{"compound": "Ti4Ir2Pd3", "space_group": "C2/m, #12", "method": "DFT-r2SCAN", "elastic modulus c46 [GPa]": 0.0}
{"compound": "C28H22N2O18Sm2", "space_group": "P-1", "method": "r2SCAN+rVV10", "elastic modulus c24 [GPa]": -4.6, "elastic modulus c25 [GPa]": 7.4, "elastic modulus c26 [GPa]": 0.4, "elastic modulus c34 [GPa]": -18.0, "elastic modulus c35 [GPa]": 27.2, "elastic modulus c36 [GPa]": -12.2}
{"compound": "La2Pd3InGa4", "space_group": "P-4m2, #115", "method": "DFT-r2SCAN", "elastic modulus c11 [GPa]": 146, "elastic modulus c12 [GPa]": 56.7, "elastic modulus c13 [GPa]": 85.2, "elastic modulus c33 [GPa]": 139, "elastic modulus c44 [GPa]": 41.0, "elastic modulus c66 [GPa]": 15.1}
{"compound": "β-CuNb2O6", "method": "DFT-r2SCAN", "elastic modulus c44 [GPa]": 67.1, "elastic modulus c55 [GPa]": 57.4, "elastic modulus c66 [GPa]": 77.5}
{"compound": "La3PtNTe", "space_group": "P21/m", "method": "r2SCAN+rVV10", "elastic modulus c11 [GPa]": 63.6, "elastic modulus c12 [GPa]": 36.4, "elastic modulus c13 [GPa]": 27.3, "elastic modulus c22 [GPa]": 94.0, "elastic modulus c23 [GPa]": 24.8, "elastic modulus c33 [GPa]": 66.2}
{"compound": "Ti2MoSi6", "space_group": "C222, #21", "method": "DFT-r2SCAN", "elastic modulus c11 [GPa]": 364, "elastic modulus c12 [GPa]": 61.5, "elastic modulus c13 [GPa]": 66.6, "elastic modulus c22 [GPa]": 357, "elastic modulus c23 [GPa]": 62.5, "elastic modulus c33 [GPa]": 457}
{"compound": "BaNiIn2", "space_group": "Cmcm, #63", "method": "DFT-r2SCAN", "elastic modulus c11 [GPa]": 92.2, "elastic modulus c12 [GPa]": 36.4, "elastic modulus c13 [GPa]": 42.1, "elastic modulus c22 [GPa]": 52.0, "elastic modulus c23 [GPa]": 28.9, "elastic modulus c33 [GPa]": 87.9}
{"compound": "Y6In5Al", "space_group": "Cmmm, #65", "method": "DFT-r2SCAN", "elastic modulus c11 [GPa]": 116, "elastic modulus c12 [GPa]": 13.6, "elastic modulus c13 [GPa]": 57.2, "elastic modulus c22 [GPa]": 116, "elastic modulus c23 [GPa]": 56.8, "elastic modulus c33 [GPa]": 72.9}
{"compound": "NpFe2Ge2", "space_group": "C2/m, #12", "method": "DFT-r2SCAN", "elastic modulus c11 [GPa]": 166, "elastic modulus c12 [GPa]": 74.5, "elastic modulus c13 [GPa]": 59.1, "elastic modulus c22 [GPa]": 154, "elastic modulus c23 [GPa]": 84.8, "elastic modulus c33 [GPa]": 152}
{"compound": "La6SeS5", "space_group": "C2/m, #12", "method": "r2SCAN+rVV10", "elastic modulus c44 [GPa]": 68.2, "elastic modulus c55 [GPa]": 67.6, "elastic modulus c66 [GPa]": 44.9, "elastic modulus c15 [GPa]": -31.9, "elastic modulus c25 [GPa]": 32.5, "elastic modulus c35 [GPa]": 0.2}
{"compound": "YSe2S", "space_group": "Cmcm", "method": "r2SCAN+rVV10", "elastic modulus c44 [GPa]": 16.2, "elastic modulus c55 [GPa]": 74.1, "elastic modulus c66 [GPa]": 16.2}
{"compound": "Hf5TaSi4", "space_group": "P4/m, #83", "method": "DFT-r2SCAN", "elastic modulus c11 [GPa]": 336, "elastic modulus c12 [GPa]": 71.1, "elastic modulus c13 [GPa]": 105, "elastic modulus c33 [GPa]": 233, "elastic modulus c44 [GPa]": 133, "elastic modulus c66 [GPa]": 104}
{"compound": "Cu2CdGeTe2S2", "space_group": "C2, #5", "method": "DFT-r2SCAN", "elastic modulus c11 [GPa]": 94.0, "elastic modulus c12 [GPa]": 51.8, "elastic modulus c13 [GPa]": 39.2, "elastic modulus c22 [GPa]": 85.2, "elastic modulus c23 [GPa]": 52.6, "elastic modulus c33 [GPa]": 94.3}
{"compound": "MnCr2TaO8", "space_group": "Cmmm, #65", "method": "r2SCAN+U", "elastic modulus c11 [GPa]": 507, "elastic modulus c12 [GPa]": 17.2, "elastic modulus c13 [GPa]": 145, "elastic modulus c22 [GPa]": 445, "elastic modulus c23 [GPa]": 159, "elastic modulus c33 [GPa]": 490}
{"compound": "Tl2Ag3(PO4)3", "space_group": "C2/c, #15", "method": "DFT-r2SCAN", "elastic modulus c44 [GPa]": 28.0, "elastic modulus c55 [GPa]": 26.8, "elastic modulus c66 [GPa]": 19.8, "elastic modulus c15 [GPa]": 17.1, "elastic modulus c25 [GPa]": 9.6, "elastic modulus c35 [GPa]": 7.3}
{"compound": "GdHO", "space_group": "F-43m", "method": "DFT-r2SCAN", "elastic modulus c11 [GPa]": 229, "elastic modulus c12 [GPa]": 77.1, "elastic modulus c44 [GPa]": 73.3}